Q: What does MACE-MPA-0 (machine-learned potential) give for Al2AsGaSb2 in Imm2 (at 6 GPa) (remark: without LO-TO splitting)?
A: The top zone-centre optical mode is 366 cm^-1.